compound  system  functional  remark  soft-mode frequency ω_s in the a direction [1/cm]  frequency of the soft mode polarized along b [1/cm]  c-axis soft-mode frequency [1/cm]  Δε_soft/ε_ion along a  relative weight of the soft mode in the phonon part of the permittivity (E ∥ b)  soft-mode fraction of the ionic dielectric constant along c
TiO2 in the rutile structure with Sc on 2 of the Ti sites and 1 O site left vacant in 8 formula units  epitaxial (001) film at +2% biaxial strain, lowest in energy of the configurations tested, Imm2, referred to ideal rutile axes, a ≤ b  r²SCAN+rVV10  this method missed its lab check; r2SCAN+rVV10 missed a lab check of how strain shifts anatase's soft mode; undoped rutile TiO2 comes out much too soft  92  92  272  0.11  0.11  0.48
anatase TiO2 with 1 Er for Ti and 1 interstitial H in 8 formula units  lowest arrangement found, stress-free, space group Cm, the ideal anatase cell's axes a ≤ b  r²SCAN+rVV10  this method missed its lab check; functionals disagree on whether it's polar; the cell is polar, so this may be a frozen ferroelectric's response  144  47  273  0.11  0.40  0.15
rutile TiO2  (101) film strained 25% of the way to the lattice of RuO2, space group P21/c, the ideal rutile cell's axes  GGA-PBEsol  the same calculation in r2SCAN+rVV10 missed its lab check; its symmetry isn't settled; r2SCAN+rVV10 missed a lab check of how strain shifts anatase's soft mode; undoped rutile TiO2 comes out much too soft  68  99  68  0.12  0.97  0.96
Ruddlesden-Popper-type Sr4Ti3O10  (001) film at -0.5% biaxial strain, space group Cmce, the ideal Ruddlesden-Popper cell's axes a ≤ b  r²SCAN+rVV10  this method missed its lab check; r2SCAN+rVV10 missed a lab check of how strain shifts anatase's soft mode  82  82  185  0.11  0.11  0.30